Computed values

cubic Mo (Im-3m), isolated [111] nanowire with a diameter of 0.47 nm, made, 3 atoms in one repeat length by RPBE on rescaled r2SCAN geometries (remark: this method missed its lab check on elements' work functions; the relaxation wasn't fully converged) -> work function 3.91 eV
CN(ads) on Ru(0001), slab area 1.02 × 10⁻¹⁴ cm² per cell by rev-vdW-DF2 -> work function (1.0 per nm²) 5.48 eV, mean Bader charge per adsorbate (1.0 per nm²) -0.77 e, work function (2.0 per nm²) 5.67 eV, mean Bader charge per adsorbate (2.0 per nm²) -0.75 e, work function (3.9 per nm²) 6.03 eV, mean Bader charge per adsorbate (3.9 per nm²) -0.72 e